Calculated properties

brannerite-type MgV2O6, Mg_V by r²SCAN with HSE06 band edges => no. of unpaired electrons for defect charge +3 0.00, no. of unpaired electrons for defect charge +2 1, no. of unpaired electrons for defect charge +1 0.00, no. of unpaired electrons for defect charge 0 1, no. of unpaired electrons for defect charge -1 0.00, no. of unpaired electrons for defect charge -2 1